DFT results

Q: What does DFT (r2SCAN) give for In1 N2 Zr4 (Cmcm)?
A: The mass density is 7.27 g/cm³, the formation energy with respect to competing phases is 87 meV atom⁻¹, the cohesive energy is 6.18 eV/atom and the DOS(E$_F$) is 0.37 per eV per atom.

Task: estimate the r2SCAN+rVV10 result for As1 Li1 Mg1 (F$\bar{4}$3m).
Answer: mass density 3.03 g/cm³, formation energy with respect to competing phases -90 meV atom⁻¹ and cohesive energy 3.05 eV/atom

Q: What does DFT (r2SCAN) give for As4 Hf1 Y3 (Cmmm)?
A: The mass density is 6.68 g/cm³, the formation energy with respect to competing phases is 12 meV atom⁻¹, the cohesive energy is 5.41 eV/atom and the DOS(E$_F$) is 0.21 per eV per atom.

Q: What does DFT (r2SCAN) give for Ca2 P2 Sr1 (P$\bar{3}$m1)?
A: The mass density is 2.67 g/cm³, the formation energy with respect to competing phases is -42 meV atom⁻¹ and the cohesive energy is 3.91 eV/atom.

Q: What does DFT (r2SCAN) give for Ba3Cu2O5 (Immm)?
A: The mass density is 6.33 g/cm³, the formation energy with respect to competing phases is 26 meV atom⁻¹ and the cohesive energy is 4.84 eV/atom.

Q: What does r2SCAN+rVV10 give for Ag4TeO5 (C2/c)?
A: The mass density is 7.93 g/cm³, the formation energy with respect to competing phases is -4 meV atom⁻¹ and the cohesive energy is 3.52 eV/atom.

Task: estimate the r2SCAN+U result for Rb2V3O8 (P4bm).
Answer: mass density 3.38 g/cm³ and formation energy with respect to competing phases -25 meV atom⁻¹

Task: estimate the DFT (r2SCAN) result for LiGe3SbTe5 (R3m).
Answer: mass density 5.82 g/cm³, formation energy with respect to competing phases 50 meV atom⁻¹ and cohesive energy 2.92 eV/atom

Q: What does DFT (r2SCAN) give for Gd1 I4 (C2/m)?
A: The mass density is 3.55 g/cm³, the formation energy with respect to competing phases is 38 meV atom⁻¹ and the cohesive energy is 3.07 eV/atom.

Task: estimate the DFT (r2SCAN) result for Hf1 Li1 Pd1 (P4/nmm).
Answer: mass density 9.47 g/cm³, formation energy with respect to competing phases -19 meV atom⁻¹, cohesive energy 4.50 eV/atom and DOS(E$_F$) 0.34 per eV per atom

Task: estimate the DFT (r2SCAN) result for Co2 In3 Sn2 Zr4 (Pbam).
Answer: mass density 7.93 g/cm³, formation energy with respect to competing phases 110 meV atom⁻¹, cohesive energy 4.52 eV/atom and DOS(E$_F$) 0.39 per eV per atom

Q: What does r2SCAN+rVV10 give for K2AgRhCl6 (P-3m1)?
A: The mass density is 3.17 g/cm³, the formation energy with respect to competing phases is 29 meV atom⁻¹ and the cohesive energy is 3.29 eV/atom.